Calculated properties

When a substitutional vanadium impurity at the lithium site in Li8N2Te [I41md, tetragonal] (site 8b at 0 0.15 0.18, in the growth that favours it most) is calculated with r2SCAN with HSE06 band edges, the charge-state +4 formation energy (EF at the VB maximum) is -1.14 eV, the charge-state +3 formation energy (EF at the VB maximum) is -0.45 eV and the charge-state +2 formation energy (EF at the VB maximum) is 0.82 eV.
When Ga on Al's site in Al2O3 [Pbcn] (in the growth that favours it most) is calculated with r2SCAN with HSE06 band edges, the charge-state 0 formation energy (EF at the VB maximum) is 0.42 eV.
We ran r2SCAN with HSE06 band edges on the point defect Mn(Cd) in HgCdO2 [C2/m, monoclinic] (in equilibrium with the phases into which the crystal would decompose) (remark: further charges may be stable; The perfect crystal gains by a distortion that a defect or a carrier set off in another calculation, so it is probably unstable at 0 K, and these numbers are for the undistorted form) and found that its charge-state +1 formation energy (EF at the VB maximum) is 0.34 eV.
We ran r2SCAN with HSE06 band edges on the point defect Ni(Hf) in tetragonal strontium hafnium oxide (in the growth that favours it most) (remark: further charges may be stable; The perfect crystal gains by a distortion that a defect or a carrier set off in another calculation, so it is probably unstable at 0 K, and these numbers are for the undistorted form) and found that its charge-state +3 formation energy (EF at the VB maximum) is -1.16 eV, its charge-state +2 formation energy (EF at the VB maximum) is -0.48 eV, its charge-state +1 formation energy (EF at the VB maximum) is 0.40 eV, its charge-state 0 formation energy (EF at the VB maximum) is 1.23 eV, its charge-state -1 formation energy (EF at the VB maximum) is 3.26 eV and its charge-state -2 formation energy (EF at the VB maximum) is 5.43 eV.
When the point defect Eu(Ba) in Ba3NF3 [P21/m, monoclinic] (site 2e at 0.08 0.25 0.37, in equilibrium with the phases into which the crystal would decompose) is calculated with r2SCAN with HSE06 band edges, the charge-state +2 formation energy (EF at the VB maximum) is -0.79 eV, the charge-state +1 formation energy (EF at the VB maximum) is -0.52 eV, the charge-state 0 formation energy (EF at the VB maximum) is 0.74 eV and the charge-state -1 formation energy (EF at the VB maximum) is 3.35 eV.
We ran r2SCAN with HSE06 band edges on the point defect F(O) in Ba5SrO6 [C2/m, monoclinic] (site 8j at 0.24 0.34 0.74, in the growth that favours it most) (remark: further charges may be stable) and found that its charge-state 0 formation energy (EF at the VB maximum) is 0.31 eV.
We ran r2SCAN with HSE06 band edges on Al on In's site in In3AlN4 [Cm] (site 2a at 0 0 0, in equilibrium with the phases into which the crystal would decompose) and found that its charge-state 0 formation energy (EF at the VB maximum) is 0.10 eV.
When the point defect Cl(O) in Ca3SiO [Pnma, orthorhombic] (in the growth that favours it most) is calculated with r2SCAN with HSE06 band edges (remark: further charges may be stable), the charge-state +1 formation energy (EF at the VB maximum) is 1.56 eV.
We ran r2SCAN with HSE06 band edges on the point defect Si(V) in scheelite-type lutetium vanadate (in the growth that favours it most) (remark: further charges may be stable) and found that its charge-state 0 formation energy (EF at the VB maximum) is 1.69 eV and its charge-state -1 formation energy (EF at the VB maximum) is 2.88 eV.
When the point defect S(N) in Sr5Ge2N6 [C2/c, monoclinic] (site 8f at 0.22 0.07 0.44, in equilibrium with the phases into which the crystal would decompose) is calculated with r2SCAN with HSE06 band edges, the charge-state +1 formation energy (EF at the VB maximum) is 0.42 eV.
We ran r2SCAN with HSE06 band edges on Nb vacancy in Ca4Nb2O9 [P21/c] (site 4e at 0.33 0.51 0.16, in the growth that favours it most) and found that its charge-state +3 formation energy (EF at the VB maximum) is 1.48 eV, its charge-state +2 formation energy (EF at the VB maximum) is 2.98 eV, its charge-state 0 formation energy (EF at the VB maximum) is 6.39 eV, its charge-state -1 formation energy (EF at the VB maximum) is 7.88 eV, its charge-state -2 formation energy (EF at the VB maximum) is 9.64 eV and its charge-state -3 formation energy (EF at the VB maximum) is 11.70 eV.
We ran r2SCAN with HSE06 band edges on Hf on Zr's site in ZrF4 [P21/c] (in the growth that favours it most) and found that its charge-state 0 formation energy (EF at the VB maximum) is -0.03 eV.
We ran r2SCAN with HSE06 band edges on the point defect Zn(i) in zinc monoxide [P63mc, hexagonal] (in the growth that favours it most) (remark: further charges may be stable) and found that its charge-state +2 formation energy (EF at the VB maximum) is -1.86 eV and its charge-state +1 formation energy (EF at the VB maximum) is 0.45 eV.
We ran r2SCAN with HSE06 band edges on Cl on O's site in Mg2SiO4 [Cmc21] (site 4a at 0 0.45 0.98, in the growth that favours it most) (remark: further charges may be stable) and found that its charge-state +1 formation energy (EF at the VB maximum) is -0.59 eV and its charge-state -1 formation energy (EF at the VB maximum) is 11.70 eV.
When the point defect Fe(Mg) in Mg2Ge3O8 [C2/m, monoclinic] (in the growth that favours it most) is calculated with r2SCAN with HSE06 band edges, the charge-state 0 formation energy (EF at the VB maximum) is 0.32 eV.
We ran r2SCAN with HSE06 band edges on the point defect Ni(V) in Bi4V2O11 [P-1, triclinic] (in the growth that favours it most) and found that its charge-state +3 formation energy (EF at the VB maximum) is -0.02 eV.